Computed values

YMnCl6 in C2; r²SCAN+U+rVV10; calculated least direct gap: 0.55 eV
C6H12Cl2GeSe2 in Cmc21; HSE06; calculated least direct gap: 3.35 eV; calculated band gap with spin-orbit coupling: 3.27 eV
CuPt2S4 in P2/m; HSE06; calculated least direct gap: 1.36 eV; calculated band gap with spin-orbit coupling: 0.98 eV; calculated least direct gap with spin-orbit coupling: 1.34 eV
BiLiS3Sr in P21/m; HSE06; calculated least direct gap: 2.60 eV; calculated band gap with spin-orbit coupling: 1.88 eV; calculated least direct gap with spin-orbit coupling: 1.92 eV